We ran DFT (r2SCAN) on interstitial O near the SiO<sub>2</sub>/Al<sub>0.25</sub>Ga<sub>0.75</sub>N interfaces on both polar faces (5.7 Å into the amorphous SiO2 from interface 2, the N face, (000-1), of Al0.25Ga0.75N against SiO2, bonded to 1 O + 1 Si at charge +1, bonded to 1 Ga + 1 Si at charge -2) (remark: one site in one model; one charge is only metastable; the same calculation in HSE06 missed its lab check) and found that its (+1/0) charge transition level above the VBM of Al<sub>0.25</sub>Ga<sub>0.75</sub>N is -0.11 eV.